formula & symmetry & theory & ΔE$_{f}$ [eV per atom] & lab value \\
\hline
Ca$_{2}$BiS & R$\bar{3}$m, rhombohedral & r²SCAN & -1.62 & - \\
RuCo$_{5}$Cu$_{2}$ & Immm, orthorhombic & r²SCAN & 0.14 & - \\
Hf2ZrC2N & P-3m1 & PET-OMat-S (machine-learned potential) & -1.31 & - \\
Mg$_{2}$C$_{3}$ (magnesium sesquicarbide) & C2/m, monoclinic & HSE & 0.17 & Mg2C3 (Pnnm): formation enthalpy = 79.5 kJ/mol, or 0.165 eV/atom (298 K) \\
Ti5Se4 & I4/m & GGA-PBEsol & -1.15 & - \\
HfTa4Nb5 & P4/mmm & GGA-PBEsol & 0.03 & - \\
Hf$_{4}$Pd$_{2}$Ag$_{5}$Au & I4mm, tetragonal & MACE-MPA-0 (machine-learned potential) & -0.33 & - \\
Tl3PO4 & P63 & HSE & -1.62 & - \\